Computed values

CHGNet 0.3.0 (machine-learned potential) predicts that Mg2Cu (Fm-3m) (on the lattice of Mg2Ni) has a shear modulus (VRH average) of 12.67 GPa, a modulus of elasticity (Hill average) of 35.48 GPa, an elastic tensor component C11 of 83.69 GPa, an elastic tensor component C12 of 47.30 GPa, an elastic tensor component C44 of 9.90 GPa and a Poisson's ratio (Hill) of 0.401. WC predicts that NbWSi2C4 (P3m1) (remark: doubtful: it includes the strain energy of another functional's geometry) has a formation enthalpy of 0.12 eV atom⁻¹. MACE-MPA-0 (machine-learned potential) gives CuBi2PbO6 (R3) (remark: without LO-TO splitting) a top zone-centre optical mode of 477 1/cm. r2SCAN gives Cu2CdGeSe2Te2 (P1) (P1 order with 50% unlike pairs) a formation enthalpy of -0.25 eV atom⁻¹. HSE06 predicts that Nb6Mn7 (R-3m) has a volume per atom of 13.7 A^3/atom. HISS+SOC predicts that PdAl2 (Fm-3m) has a volume per atom of 17.1 A^3/atom. MACE-MPA-0 (machine-learned potential) predicts that Ba3PbSn2O9 (P-3m1) has a formation enthalpy of -2.16 eV atom⁻¹. HSE06 predicts that HfZr3Pb2As2 (P-6m2) (remark: doubtful: it includes the strain energy of another functional's geometry) has a formation enthalpy of -0.75 eV atom⁻¹. PBEsol predicts that MgHg2Zn3S6 (Cm) has a formation enthalpy of -0.69 eV atom⁻¹. MACE-MPA-0 (machine-learned potential) predicts that Sr2AuSn (Amm2) (remark: doubtful: it relaxed to a cell whose proportions differ from the given one's by over 8%; without LO-TO splitting) has a top zone-centre optical mode of 120 1/cm. r2SCAN predicts that LiAg2BiSe4 (I-4) has a volume per atom of 27.4 A^3/atom. PBEsol predicts that Y2ScAlN4 (Cmmm) has a formation enthalpy of -1.55 eV atom⁻¹. r2SCAN predicts that Sr2Co2O5 (P4/mmm) has a 589 nm reflectivity of 29.53 %, a n at 589 nm of 1.606, an absorption index k at 589 nm of 1.525, a n at 193 nm of 1.593 and an absorption index k at 193 nm of 0.594. MACE-MPA-0 (machine-learned potential) predicts that UIrSi (Pnma) (+1.5% biaxial strain in the (001) plane, other dimensions held) has a strain energy Es of 7.994 meV per atom and a mean in-plane stress (negative in compression) of 4.598 GPa. r2SCAN predicts that PbBiPO6 (P312) has a volume per atom of 13.6 A^3/atom. LDA gives TiPdAu (I4mm) (-2% uniaxial strain along [110]) a near-Fermi-level density of states (DOS, window half-width ≈ 0.2 eV) of 0.538 states/eV per atom, an average Fermi velocity of 3.584 10⁵ m/s, a strain energy Es of 5.555 meV per atom and an axial stress under uniaxial loading (tensile positive) of -5.806 GPa.